a-C₁₃N₃₃Si₅₄ (2.894 g/cm3) / r2SCAN with HSE06's shift (remark: a learned potential made the glass; this method failed a lab check: refractive index) / refractive index at 633 nm: 2.699
a-Te₄₅Si₄₂S₈Sb₅ / r2SCAN+rVV10 (remark: a learned potential made the glass) / density: 4.088 g/cm³ / Young's modulus: 27.1 GPa / mean coordination: 2.90 / mean bond length: 2.481 Å / formation energy: -0.0232 eV/atom